{"formula": "Ti2PdZn", "sg": "P4/mmm", "case": "-2% biaxial strain in the (001) plane", "xc": "PET-OMAD-S (machine-learned potential)", "lowest zone-centre optic mode frequency (negative when imaginary) [cm⁻¹]": 127.5}
{"formula": "Mg4ZnO5", "sg": "R-3m", "xc": "SevenNet-l3i5 (machine-learned potential)", "lowest zone-centre optic mode frequency (negative when imaginary) [cm⁻¹]": 101.4}
{"formula": "gamma-triphosphorus pentanitride", "sg": "Imm2", "case": "-1.2% biaxial strain in the (001) plane", "xc": "DFT-PBEsol", "lowest zone-centre optic mode frequency (negative when imaginary) [cm⁻¹]": 258.1, "⟨ε∞⟩": 5.294, "mean long-wavelength refractive index": 2.301}
{"formula": "ordered Sn0.25Si0.75", "sg": "P3m1", "case": "+3.6% uniaxial strain along [1-100]", "xc": "DFT-r2SCAN", "lowest zone-centre optic mode frequency (negative when imaginary) [cm⁻¹]": 74.50}
{"formula": "famatinite Ga0.75Al0.25As", "xc": "GFN1-xTB (tight binding)", "lowest zone-centre optic mode frequency (negative when imaginary) [cm⁻¹]": 58.78}
{"formula": "TiSi4C5", "sg": "R3m", "xc": "GFN1-xTB (tight binding)", "lowest zone-centre optic mode frequency (negative when imaginary) [cm⁻¹]": 101.7}
{"formula": "RuCoNi2Si8", "sg": "P2/m", "xc": "PET-OMat-S (machine-learned potential)", "lowest zone-centre optic mode frequency (negative when imaginary) [cm⁻¹]": 82.04}
{"formula": "1T-titanium diselenide", "xc": "PBE+D3(BJ)", "lowest zone-centre optic mode frequency (negative when imaginary) [cm⁻¹]": 140.4}